Simulation summary

At the ωB97M-V//ωB97X-D3(BJ) level, the gas-phase dissociative electron attachment e⁻ + GaMe2(tBu) → GaMe(tBu) + CH3⁻ (remark: not checked against measurements) shows a 0 K thermochemical threshold energy of 3.14 eV.
At the PBE0-D3(BJ)//ωB97X-D3(BJ) level, the gas-phase ion-pair formation e⁻ + AlMe2(CH2SiMe3) → AlMe2⁺ + CH2SiMe3⁻ + e⁻ (remark: not checked against measurements) shows a 0 K thermochemical threshold energy of 8.94 eV.
According to ωB97M-V//ωB97X-D3(BJ), the gas-phase dissociative electron attachment e⁻ + Te(CF3)Cl → Te(CF3)⁻ + Cl (remark: not checked against measurements) has a 0 K thermochemical threshold energy of -0.06 eV.
At the B2GP-PLYP-D3(BJ)//ωB97X-D3(BJ) level, electron-impact ion-pair formation from gas-phase Fe(CO)2(NO)2 producing Fe(CO)(NO)2⁻ and CO⁺ (remark: not checked against measurements) shows a 0 K thermochemical threshold energy of 13.79 eV.
According to CCSD(T)//ωB97X-D3(BJ), the TaOI⁻ + O dissociation channel of electron attachment to an isolated TaO2I molecule (remark: not checked against measurements) has a 0 K thermochemical threshold energy of 5.03 eV.
At the B2GP-PLYP-D3(BJ)//ωB97X-D3(BJ) level, the gas-phase dissociative ionization e⁻ + SiHMe2Cl → SiHMeCl + CH3⁺ + 2 e⁻ (remark: not checked against measurements) shows a 0 K thermochemical threshold energy of 13.62 eV.
According to B2GP-PLYP-D3(BJ)//ωB97X-D3(BJ), the gas-phase dissociative ionization e⁻ + MoCl3(NCMe) → MoCl2(NCMe) + Cl⁺ + 2 e⁻ (NCMe: acetonitrile) (remark: not checked against measurements) has a 0 K thermochemical threshold energy of 15.84 eV.
At the B2GP-PLYP-D3(BJ)//ωB97X-D3(BJ) level, the gas-phase dissociative electron attachment e⁻ + TiCl2(OMe)2 → TiCl2(OMe) + OCH3⁻ (remark: not checked against measurements) shows a 0 K thermochemical threshold energy of 2.69 eV.
According to B2GP-PLYP-D3(BJ)//ωB97X-D3(BJ), the gas-phase dissociative ionization e⁻ + GeMe3(NC4H8) → GeMe3⁺ + NC4H8 + 2 e⁻ (ligand: pyrrolidino) (remark: not checked against measurements) has a 0 K thermochemical threshold energy of 9.54 eV.
According to r2SCAN-D4//ωB97X-D3(BJ), electron-impact ion-pair formation from gas-phase SnCl2(NH3) producing SnCl2⁻ and NH3⁺ (remark: not checked against measurements) has a 0 K thermochemical threshold energy of 9.21 eV.
At the r2SCAN-D4//ωB97X-D3(BJ) level, the gas-phase dissociative electron attachment e⁻ + SeMe(iPr) → SeMe⁻ + iPr (remark: not checked against measurements) shows a 0 K thermochemical threshold energy of 0.63 eV.
According to B2GP-PLYP-D3(BJ)//ωB97X-D3(BJ), the gas-phase DI process e⁻ + Lu(OH)3 → 2e⁻ + Lu(OH)2⁺ + OH (remark: not checked against measurements) has a 0 K thermochemical threshold energy of 11.23 eV.
According to PBE0-D3(BJ)//ωB97X-D3(BJ), the gas-phase dissociative electron attachment e⁻ + SiH(NEt2) → Si(NEt2)⁻ + H (remark: not checked against measurements; a ground state's spin is unsure) has a 0 K thermochemical threshold energy of 2.81 eV.
At the ωB97M-V//ωB97X-D3(BJ) level, the gas-phase ion-pair formation e⁻ + Ru(Me-amd)(CO)2 → Ru(CO)2⁺ + Me-amd⁻ + e⁻ (Me-amd: N,N'-dimethylacetamidinato) (remark: not checked against measurements; far from the other functionals) shows a 0 K thermochemical threshold energy of 9.53 eV.
At the PBE0-D3(BJ)//ωB97X-D3(BJ) level, the gas-phase dissociative electron attachment e⁻ + PCl2(NCO) → PCl(NCO) + Cl⁻ (remark: not checked against measurements) shows a 0 K thermochemical threshold energy of -0.27 eV.
At the B2GP-PLYP-D3(BJ)//ωB97X-D3(BJ) level, the gas-phase dissociative electron attachment e⁻ + MoCl5(NHMe) → MoCl5 + NHMe⁻ (remark: not checked against measurements) shows a 0 K thermochemical threshold energy of 1.54 eV.
According to ωB97M-V//ωB97X-D3(BJ), the formation of the Bi(SiH3)2⁺/SiH3⁻ ion pair in electron collisions with free Bi(SiH3)3 molecules (remark: not checked against measurements) has a 0 K thermochemical threshold energy of 8.32 eV.
At the ωB97M-V//ωB97X-D3(BJ) level, the gas-phase dissociative electron attachment e⁻ + Ag(CNMe) → Ag + CNMe⁻ (as loosely held pieces) (CNMe: methyl isocyanide) (remark: not checked against measurements) shows a 0 K thermochemical threshold energy of 0.47 eV.
At the CCSD(T)//ωB97X-D3(BJ) level, the gas-phase dissociative electron attachment e⁻ + SiMe(NHMe) → SiMe⁻ + NHMe (remark: not checked against measurements) shows a 0 K thermochemical threshold energy of 3.48 eV.
According to PBE0-D3(BJ)//ωB97X-D3(BJ), CFBrI⁺ formation from gas-phase CFBrI2 (e⁻ + CFBrI2 → CFBrI⁺ + I + 2e⁻) has a 0 K thermochemical threshold energy of 9.61 eV.
At the ωB97M-V//ωB97X-D3(BJ) level, the gas-phase dissociative electron attachment e⁻ + Cu(OEt) → Cu⁻ + OEt (remark: not checked against measurements; a structure keeps a stray imaginary mode) shows a 0 K thermochemical threshold energy of 1.39 eV.
At the PBE0-D3(BJ)//ωB97X-D3(BJ) level, the gas-phase dissociative electron attachment e⁻ + HfF4(C2H4) → HfF3(C2H4) + F⁻ (remark: not checked against measurements) shows a 0 K thermochemical threshold energy of 2.59 eV.
At the ωB97M-V//ωB97X-D3(BJ) level, the gas-phase dissociative ionization e⁻ + SnF4(thf) → SnF3(thf) + F⁺ + 2 e⁻ (thf: tetrahydrofuran) (remark: not checked against measurements) shows a 0 K thermochemical threshold energy of 22.22 eV.
According to PBE0-D3(BJ)//ωB97X-D3(BJ), the SiHBr2⁻ + I dissociation channel of electron attachment to an isolated SiHBr2I molecule (remark: not checked against measurements) has a 0 K thermochemical threshold energy of 0.59 eV.
According to B2GP-PLYP-D3(BJ)//ωB97X-D3(BJ), the gas-phase dissociative ionization e⁻ + (CH2SiH3)2 → CH2SiH3⁺ (rearranged) + CH2SiH3 + 2 e⁻ (parent molecule: 1,4-disilabutane) (remark: not checked against measurements) has a 0 K thermochemical threshold energy of 10.36 eV.
According to ωB97M-V//ωB97X-D3(BJ), NCl⁺ formation from gas-phase NCl2 (e⁻ + NCl2 → NCl⁺ + Cl + 2e⁻) (remark: not checked against measurements) has a 0 K thermochemical threshold energy of 12.77 eV.
At the ωB97M-V//ωB97X-D3(BJ) level, the gas-phase dissociative ionization e⁻ + Hf(NMe2)3 → Hf(NMe2)2 + NMe2⁺ + 2 e⁻ (remark: not checked against measurements; a ground state's spin is unsure; the ion is taken intact, though it has a lower isomer) shows a 0 K thermochemical threshold energy of 12.45 eV.
According to CCSD(T)//ωB97X-D3(BJ), the electron-induced loss of a singly charged chlorine cation from gas-phase InCl3(AsH3) leaving neutral InCl2(AsH3) and 2 free electrons (remark: not checked against measurements) has a 0 K thermochemical threshold energy of 16.81 eV.
According to ωB97M-V//ωB97X-D3(BJ), the gas-phase dissociative electron attachment e⁻ + TaF4(NHMe) → TaF4 + NHMe⁻ (remark: not checked against measurements) has a 0 K thermochemical threshold energy of 3.60 eV.
According to ωB97M-V//ωB97X-D3(BJ), the gas-phase dissociative ionization e⁻ + ZrCl3(OtBu) → ZrCl3⁺ + OtBu + 2 e⁻ (remark: not checked against measurements) has a 0 K thermochemical threshold energy of 13.02 eV.
At the PBE0-D3(BJ)//ωB97X-D3(BJ) level, the gas-phase dissociative ionization e⁻ + PhOMe → OPh⁺ + CH3 + 2 e⁻ (parent molecule: anisole) shows a 0 K thermochemical threshold energy of 11.35 eV.
At the CCSD(T)//ωB97X-D3(BJ) level, the gas-phase ion-pair dissociation e⁻ + TiFCl3 → TiCl3⁺ + F⁻ + e⁻ (remark: not checked against measurements; some of this molecule's thresholds have a large triples correction) shows a 0 K thermochemical threshold energy of 11.10 eV.